{"formula": "amorphous SiO2 surface bearing 4.1 OH groups per nm²", "case": "dicarbonyl(cyclopentadienyl)(ethyl)ruthenium adsorbed on a full inhibitor layer of (dimethylamino)trimethylsilane (bound by SiMe3(NMe2) + H* → SiC3H9* + C2H7N; 2.8 per nm²), less one molecule per cell,, 1.45 nm² cell", "xc": "transition-state theory on optB88-vdW//r2SCAN+rVV10", "remark": "not checked against measurements; one patch of a glass that a learned potential made; the slab has a lower form; with estimated vibrations", "activation energy of non-dissociative desorption at 250 °C (Arrhenius) [eV]": 0.83, "log10 of the first-order rate constant for molecular desorption in s⁻¹ at 150 °C": 8.0, "log10 of the first-order rate constant for molecular desorption in s⁻¹ at 250 °C": 9.9, "log10 of the first-order rate constant for molecular desorption in s⁻¹ at 350 °C": 11.2}